Q: What does r2SCAN+rVV10 give for one Ar atom in SiO2 with an amorphous structure (single-cell bottleneck in a ring containing 9 silicon and 9 oxygen atoms, center-to-nearest-atom distance 2.18 Å in the pristine glass, closest approach 2.61 Å between Ar and O, evaluated at the transition state) (remark: a learned potential made the glass)?
A: The QTAIM charge of Ar is 0.00 e, the maximum atomic displacement of the glass is 0.47 Å and the strain energy stored in the glass is 0.56 eV.

Q: What does r2SCAN+rVV10 give for one Ar atom in AlN with an amorphous structure (guest stationary in the most stable position of one cell, its centre 1.45 Å from the nearest atom of the empty glass, nearest guest–host pair Ar–Al at 2.47 Å) (remark: a learned potential made the glass; bonds of the glass change; counted from a lower form of the glass)?
A: The QTAIM charge of Ar is -0.14 e, the maximum atomic displacement of the glass is 1.68 Å and the strain energy stored in the glass is 0.98 eV.

Task: estimate the r2SCAN+rVV10 result for one Ar atom in Si4O5N2 with an amorphous structure (guest stationary in the most stable position of one cell, its centre 3.15 Å from the nearest atom of the empty glass, nearest guest–host pair Ar–O at 3.17 Å) (remark: a learned potential made the glass).
Answer: QTAIM charge of Ar 0.00 e, maximum atomic displacement of the glass 0.02 Å and strain energy stored in the glass 0.00 eV

Task: estimate the r2SCAN+rVV10 result for one Ar atom in Al2O3 with an amorphous structure (guest stationary in the most stable position of one cell, its centre 2.3 Å from the nearest atom of the empty glass, nearest guest–host pair Ar–Al at 2.47 Å) (remark: a learned potential made the glass).
Answer: QTAIM charge of Ar -0.05 e, maximum atomic displacement of the glass 0.32 Å and strain energy stored in the glass 0.49 eV

Task: estimate the r2SCAN+rVV10 result for one Ar atom in H-free a-SiO_xC_y with 9 at.% C (cell composition Si42C10O64) (guest stationary in the most stable position of one cell, its centre 3.33 Å from the nearest atom of the empty glass, nearest guest–host pair Ar–O at 3.33 Å) (remark: the glass is a bond-switching model).
Answer: QTAIM charge of Ar 0.00 e, maximum atomic displacement of the glass 0.01 Å and strain energy stored in the glass 0.00 eV

Task: estimate the r2SCAN+rVV10 result for one Ar atom in a-SiOCN (11 at.% H, Si40O40N18C10H14 supercell) (guest stationary in the most stable position of one cell, its centre 2.83 Å from the nearest atom of the empty glass, nearest guest–host pair Ar–H at 2.83 Å) (remark: the glass is a bond-switching model).
Answer: QTAIM charge of Ar 0.00 e, maximum atomic displacement of the glass 0.01 Å and strain energy stored in the glass 0.00 eV